Simulation summary

Within PET-OMat-S (machine-learned potential), TaNbMo4 in P-3m1 is found to have a V/N of 16.5 Å^3/atom.